First-principles data

| Crystal | Space group | Theory | Bulk modulus B [GPa] |
|---|---|---|---|
| half-Heusler YPdBi | F-43m | PET-MAD-S 1.6 (machine-learned potential) | 85 |
| Ti-V-Mo compound Ti₂V₃Mo₃ | Pmm2 | PET-OMat-S (machine-learned potential) | 175 |
| AgSbHf₂O₆ | R3 | CHGNet 0.3.0 (machine-learned potential) | 89 |
| W-Pb compound WPb₂ | P6₂22 | PET-OMAD-S (machine-learned potential) | 111 |